First-principles data

crystal	symmetry	method	calculated band gap [eV]
AuNi₃In₂	P6̄m2	PBEsol	0.00